Computed values

formula, symmetry, system, theory, remark, result
triclinic Ca3V12O29(BO3), #1, (101) surface, DFT (r2SCAN), may be polar, surface energy 0.6 J/m^2
trigonal RaBe2As2, #164, -, DFT (r2SCAN), -, lowest antisite pair formation energy 1.33 eV
tetragonal La2Co, #140, without spin polarization, DFT (r2SCAN), -, volume 26 Å3/atom
tetragonal TiPd2, #139, (112) surface, DFT (r2SCAN), -, surface energy 1.8 J/m^2